DFT results

Ba2SrCaS4 (P2/m) by PET-MAD-S 1.6+D3(BJ) (machine-learned potential) → lowest optical phonon at the zone centre (negative if imaginary) 73.48 cm⁻¹
Pb4Ga4GeS12 (P-42_1c), +3.6% biaxial strain in the (001) plane, other dimensions held by GGA-PBEsol → lowest optical phonon at the zone centre (negative if imaginary) 22.33 cm⁻¹
HfMnGa (I4mm) by GGA-PBEsol → lowest optical phonon at the zone centre (negative if imaginary) 166.2 cm⁻¹
C10H12O8 (P-1), at 1.5 GPa by rVV10 → lowest optical phonon at the zone centre (negative if imaginary) 60.50 cm⁻¹
LuCuMgAs2 (P3m1) by GGA-PBEsol → lowest optical phonon at the zone centre (negative if imaginary) 81.71 cm⁻¹
Sn6Ge5Si5 (P3m1) by PET-OMat-S+D3(BJ) (machine-learned potential) → lowest optical phonon at the zone centre (negative if imaginary) 25.62 cm⁻¹
C2H3N (P21/c), at 6 GPa by vdW-DF2 → lowest optical phonon at the zone centre (negative if imaginary) 98.12 cm⁻¹
Y2MgAl (P4/mmm) by PET-OMat-S (machine-learned potential) → lowest optical phonon at the zone centre (negative if imaginary) 108.1 cm⁻¹
Fe2VCSn (P4/mmm) by PET-OMat-S (machine-learned potential) (remark: not the ground state) → lowest optical phonon at the zone centre (negative if imaginary) 86.99 cm⁻¹
ZrMoSi (I4/mmm) by GGA-PBEsol → lowest optical phonon at the zone centre (negative if imaginary) 139.1 cm⁻¹
Cd3N2 (R-3c) by PET-OMat-S (machine-learned potential) → lowest optical phonon at the zone centre (negative if imaginary) 67.15 cm⁻¹
Mn5Co (Amm2) by MEAM (force field) → lowest optical phonon at the zone centre (negative if imaginary) 76.08 cm⁻¹
Ti2Nb2CoAl7 (Imm2) by SevenNet-l3i5 (machine-learned potential) → lowest optical phonon at the zone centre (negative if imaginary) 76.61 cm⁻¹
BaZrP2 (R-3m) by rev-vdW-DF2 → lowest optical phonon at the zone centre (negative if imaginary) 100.1 cm⁻¹
Fe2Rh5Si (Pbam) by MACE-MPA-0 (machine-learned potential) → lowest optical phonon at the zone centre (negative if imaginary) 59.91 cm⁻¹
AgZn5 (P4/mmm) by GGA-PBEsol → lowest optical phonon at the zone centre (negative if imaginary) 45.58 cm⁻¹
Hg2Mg4SeTe5 (P3m1) by GGA-PBEsol → lowest optical phonon at the zone centre (negative if imaginary) 16.99 cm⁻¹
Sr3IrO6 (Fm-3m) by MACE-MPA-0 (machine-learned potential) → lowest optical phonon at the zone centre (negative if imaginary) -187.8 cm⁻¹
Cu2In5 (C2/m) by SevenNet-0 (machine-learned potential) (remark: doubtful: it relaxed to a cell whose proportions differ from the given one's by over 8%) → lowest optical phonon at the zone centre (negative if imaginary) 14.06 cm⁻¹
Y4ScSb5 (I4/m) by MACE-MPA-0 (machine-learned potential) → lowest optical phonon at the zone centre (negative if imaginary) 64.34 cm⁻¹
C8H6O2 (P2_1/c) by HSE06+D3(BJ) → lowest optical phonon at the zone centre (negative if imaginary) 40.89 cm⁻¹
Ba2Ag2ZnO2Te2 (I4/mmm) by SevenNet-0+D3(BJ) (machine-learned potential) → lowest optical phonon at the zone centre (negative if imaginary) 45.39 cm⁻¹
Au2ClF3 (C2) by rVV10 → lowest optical phonon at the zone centre (negative if imaginary) 28.76 cm⁻¹
TiZnIn2 (P4/mmm) by WC → lowest optical phonon at the zone centre (negative if imaginary) 95.21 cm⁻¹
Pd5Al (Pmmn) by EAM (force field) → lowest optical phonon at the zone centre (negative if imaginary) 55.34 cm⁻¹
Ba3MoSe6 (C2/m) by PET-MAD-S 1.6 (machine-learned potential) (remark: doubtful: it relaxed to a cell whose proportions differ from the given one's by over 8%) → lowest optical phonon at the zone centre (negative if imaginary) -125.5 cm⁻¹
VMnCoPt (Pmmm) by GGA-PBEsol (remark: doubtful) → lowest optical phonon at the zone centre (negative if imaginary) 141.5 cm⁻¹
C3H5N3O8 (Cmc2_1), at 2 GPa by MACE-MPA-0+D3(BJ) (machine-learned potential) (remark: doubtful: it relaxed to a cell whose proportions differ from the given one's by over 8%) → lowest optical phonon at the zone centre (negative if imaginary) -58.02 cm⁻¹
Cd3Hg2Se4Te (R3m) by Stillinger-Weber (force field) → lowest optical phonon at the zone centre (negative if imaginary) 30.74 cm⁻¹
Sr2ZnH6 (P-3m1) by SevenNet-0 (machine-learned potential) → lowest optical phonon at the zone centre (negative if imaginary) 104.5 cm⁻¹
ZrNb2MoC4 (R-3m) by PET-OMAD-S (machine-learned potential) → lowest optical phonon at the zone centre (negative if imaginary) 105.3 cm⁻¹
FrLiHgTe2 (I-4m2) by PET-MAD-S 1.6 (machine-learned potential) → lowest optical phonon at the zone centre (negative if imaginary) 34.76 cm⁻¹